DFT results

Within HSE06, the Mg-Sr-Er compound Mg$_{8}$Sr$_{3}$Er in P-4m2 (remark: doubtful: it includes the strain energy of another functional's geometry) is found to have an alloy formation enthalpy from the Fd-3m parent compounds Mg$_{2}$Sr and Mg$_{2}$Er of 67.86 meV atom⁻¹.